Simulation summary

Crystal, Case, Theory, Remark, Energy change of the overall reaction per etched atom [eV]
LaF₃(0001) surface, "reaction La* + 3 F* + 3 NH3(g) → La vacancy + La(NH2)3(g) + 3 HF(g) at a top La atom (originally bonded to 9 F), 1.33 nm² cell", HSE06-D3(BJ)//r²SCAN+rVV10, r2SCAN+rVV10 missed its lab check on which materials etch, 10.39
"fluorinated monoclinic HfO2(-111), with 18.3 F per nm²", "reaction Hf* + 4 F* + en(g) → Hf vacancy + HfF4(en)(g) (en = ethylenediamine) at a top Hf atom (originally bonded to 6 F; already out on the surface, 6.3 Å from its lattice site), in a rebuilt form of the surface, 1.31 nm² cell", HSE06-D3(BJ)//r²SCAN+rVV10, "not checked against measurements; the surface has many rebuilt forms, and lower ones may exist; the surface is metastable, as it has a lower form", 0.59
CdF₂(111) surface, "reaction Cd* + 2 F* + 2 SiCl4(g) → Cd vacancy + CdCl2(g) + 2 SiFCl3(g) at a top Cd atom (originally bonded to 7 F), 1.50 nm² cell", HSE06-D3(BJ)//r²SCAN+rVV10, r2SCAN+rVV10 missed its lab check on which materials etch, 1.51
"fluorinated m-ZrO₂(1̄11), F areal density 18.0 × 10¹⁴ cm⁻²", "reaction Zr* + 4 F* + 2 PEt3(g) → Zr vacancy + ZrF4(PEt3)2(g) at a top Zr atom (originally bonded to 6 F; already out on the surface, 6.4 Å from its lattice site), in a rebuilt form of the surface, 1.33 nm² cell", ωB97M-V//r²SCAN+rVV10, "not checked against measurements; the surface has many rebuilt forms, and lower ones may exist; the surface is metastable, as it has a lower form", 0.74